SrCa2PbO in P4/mmm by MACE-MPA-0 (machine-learned potential) (remark: doubtful: the cell and its end members may not have kept one structure) => E_mix (ref. Sr₃PbO and Ca₃PbO, both Pm-3m) 16.31 meV per atom